DFT results

tetragonal MoSi2(110) ∥ 3C-SiC(111) (Si-terminated) coincidence interface with Ti on an Mo site, areal solute density 1/0.71 nm⁻², commensurate 4:9 surface cells, θ = 0.1°, ε(SiC) = -2%, -2.3% | r2SCAN meta-GGA (remark: this method missed its lab check; an idealized interface, with no sites tried inside the SiC) | Δ(2γ_int) per solute atom in the Rice-Wang model, solute on the MoSi2 fracture surface (negative = embrittling) 0.03 eV | change in work of separation per unit area, solute on the MoSi2 fracture surface 0.01 J/m^2
the CsCl-type IrAl(110) / 15.8 O atoms per nm² / CsCl-type IrAl(110) junction, listed from the bottom up, close-packed rows parallel | PBEsol + Landauer transport (remark: the same calculation in r2SCAN missed its lab check on sharp joins of pure metals; an idealized interface; a lower structure may exist) | Sharvin-corrected specific resistance 118 fΩ m² | mean electron reflectance 97.4 % | area-normalised Landauer conductance, G/A 0.008243 ×10¹⁵ S/m²
unpassivated AlN(10-10) surface, reaction WF6 → WF5* + F* (dissociative adsorption), A = 0.93 nm² per surface cell | r2SCAN+rVV10 (remark: not checked against measurements) | adsorption energy before reaction, E(adsorbed) − E(separated) -4.04 eV
initially bare tetragonal SrTiO3(001), TiO2-ended, after replacing 14.9 O per nm² by S, reaction O(surface) + H2S(g) → S(surface) + H2O(g), surface area of 1.21 nm² per cell | rev-vdW-DF2//r2SCAN+rVV10 (remark: not checked against measurements; a rebuilt layer, which a real surface needn't reach) | average reaction energy from zero to this coverage 0.23 eV | mean energy of reaction for raising the coverage from 9.9 per nm² to this value 0.39 eV
quartz (SiO2) (space group P3_221), defect pair of a C-for-O substitution and a Zr-for-Si substitution, charge +1, spin 1/2, about C1 symmetry, nucleus: Zr with 5 O at 1.89 to 2.58 Å and 1 C at 2.13 Å, part of the defect, 2.13 Å from the atom with the most spin | PBEsol on HSE06 geometries (remark: a lower, rearranged state exists; the isotropic part is numerically unsure by about 3 MHz; the isotropic part lacks core polarization) | isotropic component of the ⁹¹Zr hyperfine tensor 24.1 MHz
2H-stacked MoTe2 (P63/mmc) in which tin substitutes for 4.17% of the molybdenum atoms (impurity density 5.4×10²⁰ cm⁻³), layered bulk, periodic dopants (q = 0), undoped r2SCAN+rVV10 cell, w/o SOC | r2SCAN on r2SCAN+rVV10 geometries (remark: not checked against measurements) | net magnetic moment per dopant 2 Bohr magnetons | μ(Sn) -0.01 Bohr magnetons | magnetic moment on the neighbours of Sn -0.04 Bohr magnetons
NiSi (space group Pnma), randomly placed Rh atoms on Ni sites, 3.1 per 100 lattice sites, or 6% of the Ni sites | DFT (PBEsol) | smallest nearest-neighbour separation between rhodium atoms 2.75 angstrom | shortest Rh–Ni distance 2.65 angstrom | shortest Rh–Si distance 2.31 angstrom | smallest nearest-neighbour separation between nickel atoms 2.62 angstrom | shortest Ni–Si distance 2.21 angstrom | smallest nearest-neighbour separation between silicon atoms 2.60 angstrom
third TS of OH⁻-induced Si–N bond scission in aqueous Si(OH)3-NH2 (a molecular model of silicon nitride), 2 further explicit waters, etchant at 1 mol/L, associative path; at this point: H transfer | B3LYP-D4/C-PCM | r(Si–N_leaving) 2.061 angstrom | imaginary frequency magnitude 787 cm^-1
HfO2(-111) (monoclinic, hydroxylated, 2.3 terminal OH nm⁻² + 2.3 bridging OH nm⁻²), O atom (bonded to H and Si, and to Hf of the surface; donating an H bond to O) of intact adsorbed SiMe3(OH), adsorbed at an areal density of 0.76/nm² | r2SCAN ΔSCF on r2SCAN+rVV10 geometries (remark: not checked against measurements) | core-level O 1s binding-energy shift (relative to O bonded to H and Si in gaseous SiMe3(OH)) -0.99 eV | initial-state part of the O 1s shift (relative to O bonded to H and Si in gaseous SiMe3(OH)) 0.84 eV | final-state (screening) part of the O 1s shift (relative to O bonded to H and Si in gaseous SiMe3(OH)) -1.83 eV
amorphous multicomponent oxide with In, Ga and Zn cations in a mole ratio of 1:4:1, H atom (neighbours Ga at 1.63 Å (which has 4 O), Zn at 1.80 Å (3 O); nearest O at 2.34 and 2.42 Å) at interstitial H (charge -1; as H on metal; nearest metals Ga at 1.6 Å, Zn at 1.8 Å, Ga at 2.8 Å, Ga at 2.9 Å and Ga at 3.0 Å) | r2SCAN meta-GGA (remark: such values missed their lab check, which had only other elements; a learned potential made the glass; usually not the lowest form at this charge) | C_Q(²H) 0.070 MHz | electric field gradient asymmetry parameter 0.18
Ni3Si (space group Pm-3m), vacancy-mediated migration of La, occupying the Ni lattice site, associated with a missing Ni atom | optB86b-vdW on r2SCAN geometries (remark: not checked against measurements; the host rearranges differently round the pair and the lone vacancy; in the lowest pair an atom of Si has filled the Ni vacancy and left its own site empty) | solute–vacancy binding enthalpy at 0 K (positive when the pair is bound) 2.17 eV
a single Zr adatom on Ru(10-10) | DFT (PBEsol) (remark: the same calculation in r2SCAN+rVV10 missed its lab check on barriers) | lowest hopping diffusion barrier 0.058 eV | second-lowest directional hopping barrier for surface diffusion 1.222 eV